Computed values

| compound | space group | system | functional | remark | result |
|---|---|---|---|---|---|
| the Σ3 (110) twist grain boundary in L12 Al3Sc | - | - | LAK + Landauer transport | the same calculation in r2SCAN missed its lab check on pure metals' clean boundaries | area-specific resistance 2.23 fΩ m²; mean reflection coefficient for electrons 56.0 %; specific Landauer conductance (per unit area) 0.2508 ×10¹⁵ S/m² |
| HfF$_{4}$(100) facet | - | reaction Hf* + F* + HCl(g) → HfCl* + HF(g) at a top Hf atom (originally bonded to 6 F), 1.52 nm² surface cell | RPBE//r²SCAN+rVV10 | not checked against measurements | ΔE$_{uptake}$ of the ligand 0.35 eV |
| an O vacancy in a stack of amorphous ZrO2 between Pt(111) electrodes | - | 9.6 Å from the electrode's outer plane at interface 1, in the amorphous ZrO2, at a site bonded to 4 Zr, 9.9×10¹³ per cm² | r²SCAN | one site in one model | charge state of the defect when the electrode sets the Fermi level 2 e; number of electrons the electrode gains from the defect, from Bader analysis 0.77; shortest Zr···Zr distance across the vacancy site 3.65 angstrom |
| amorphous In-Ga-Zn oxide (In:Ga:Zn = 2:2:1) | - | Zn atom (with a share of the trapped electrons; neighbours O at 1.98, 1.98 and 2.01 Å; nearest metal In at 2.62 Å; 5.42 Å from the defect) at interstitial H (charge -1; as a hydroxyl; nearest metals In at 2.6 Å, In at 2.8 Å, In at 2.9 Å, Ga at 3.0 Å and In at 3.1 Å) | HSE06 on r²SCAN geometries | such values missed their lab check; a learned potential made the glass; the structure isn't a minimum in HSE06; metals trap two of the electrons, and in HSE06 such forms are almost never as stable as charge +1; includes a lasting rearrangement of the glass | zinc-67 quadrupolar coupling C_Q 7.1 MHz; electric field gradient asymmetry parameter 0.78 |
| SiO$_{2}$(101) (α-cristobalite, single SiOH: 4.9 nm⁻²) | - | C atom (in a molecule with no bond to the surface; bonded to H and 2 C) of intact adsorbed acetylacetone (enol), θ = 0.61 nm⁻² | r²SCAN+rVV10 | - | C–H bond length 1.08 angstrom; minimum bond distance r$_{min}$(C–C) 1.37 angstrom; longest C-C bond distance 1.42 angstrom; height h above the top non-H atom of the adsorbate-free slab 1.8 angstrom |
| amorphous In-Zn oxide (In:Zn = 5:1) | - | O atom (bonded to 3 In; 3.20 Å from the defect) at an O vacancy holding one H (charge +1; as H on metal; the missing O was bonded to 3 In and 1 Zn; nearest metals In at 2.0 Å, Zn at 2.5 Å, In at 2.6 Å, In at 2.8 Å and In at 3.0 Å) | LAK on r²SCAN geometries | such values missed their lab check; a learned potential made the glass | ¹⁷O C_Q 4.62 MHz |
| the aqueous oxidation of the Si-Sn bond of Si(OH)3-SnH3 (a cluster model of SiGeSn) by HO2⁻ | - | 3 further explicit waters, etchant at 1 mol/L, multistep oxidation | PBE0-D3(BJ)/SMD//B3LYP-D4 | this method missed its lab check; in ωB97M-V/SMD it lies below a neighboring minimum, so is no barrier from that side | Gibbs free energy of TS2 (Sn–O bond formation, Si–Sn and O–O bond cleavage, H transfer) relative to the separated reactants at 25 °C -7.1 kJ mol⁻¹ |
| phosphorus-doped 2H-MoS$_{2}$ (P63/mmc) at a doping level of 7.7×10²⁰ atoms/cm³ (2.08% S-site substitution) | - | periodically doped bulk layered solid, neutral dopants, cell held at the pristine r2SCAN+rVV10 size and shape, no spin-orbit interaction | HSE06 on r²SCAN+rVV10 geometries | not checked against measurements | ε$_{v}$ − ε$_{F}$ 0.392 eV; E$_{CBM}$ − E$_{F}$ 1.733 eV |
| single gas-phase pair of neutral Ca and Lu atoms | - | pair potential normalized to the Coulomb repulsion of the bare nuclei, lowest electronic state obtained | scalar-relativistic r²SCAN | not checked against measurements | ratio of the interatomic potential to the unscreened nuclear Coulomb repulsion at 1.3 Å 0.00258; ratio of the interatomic potential to the unscreened nuclear Coulomb repulsion at 1.4 Å 0.00189; ratio of the interatomic potential to the unscreened nuclear Coulomb repulsion at 1.5 Å 0.00139; ratio of the interatomic potential to the unscreened nuclear Coulomb repulsion at 1.6 Å 0.00102; ratio of the interatomic potential to the unscreened nuclear Coulomb repulsion at 1.8 Å 0.000562; ratio of the interatomic potential to the unscreened nuclear Coulomb repulsion at 2 Å 0.000307 |
| gas-phase electron-impact dissociative ionization MnO(OH) + e⁻ → O⁺ + Mn(OH) + 2e⁻ | - | - | CCSD(T)//ωB97X-D3(BJ) | not checked against measurements | 0 K thermochemical limit for the reaction 17.59 eV |
| zinc blende indium phosphide | - | As substituting for In (As$_{\mathrm{In}}$), charge 0, atom: In with 4 P at 2.55 to 2.57 Å, 4.2 Å from the defect | r²SCAN | - | ground-state Bader charge of In 0.82 e; change in In Bader charge relative to the perfect crystal 0.00 e |
| gas-phase ion-pair formation e⁻ + BMe2(PH3) → BMe2⁻ + PH3⁺ + e⁻ | - | - | PBE0-D3(BJ)//ωB97X-D3(BJ) | not checked against measurements | 0 K thermochemical limit for the reaction 10.90 eV |
| NaAg2 | Fd-3m | r2SCAN structure | PBEsol + Boltzmann transport with a constant mean free path | the same calculation in r2SCAN missed its lab check | ordinary Hall coefficient for ω$_{cτ}$ ≪ 1 at 295 K (R$_{H}$ < 0 for electrons) -1.73 ×10⁻¹⁰ m³/C |
| RhAl (CsCl prototype), Σ5 (310)[001] symmetric tilt GB, Mn on Rh site | - | replacing rhodium 1.3 Å from the grain-boundary plane, one solute atom for every 0.84 nm² | r²SCAN | not checked against measurements | E$_{seg}$ vs. substitutional solute in bulk RhAl (E$_{seg}$ < 0: segregation favored) -0.81 eV |
| bare wurtzite ZnO(10-10) | - | surface O atom (bonded to 3 Zn, and to Hf of the adsorbate; 0.1 Å below the adsorbate-free surface's top heavy atom) beside the adsorbed product of the step HfCl3* → HfCl2* + Cl* (earlier: HfCl4 dissociates at its bond to Cl), coverage 0.75 per nm² | HSE06 ΔSCF on r²SCAN+rVV10 geometries | its lab check passed, but had no case like this; the product may have lower forms | O 1s binding energy (referenced to the vacuum level of the adsorbate-free surface, calibrated to one measured line) 535.08 eV; O 1s BE shift from the substrate signal -0.29 eV |
| H/Si(100)-(2×1) at one H per dimer atom | - | trimethoxy(propyl)silane adsorbed, 10 Pa gas pressure, 1.18 nm² cell | transition-state theory on ωB97M-V//r²SCAN+rVV10 | not checked against measurements | log10 of the equilibrium fractional coverage of the molecular (non-dissociated) precursor state at 250 °C, ignoring its reactions -8.9 |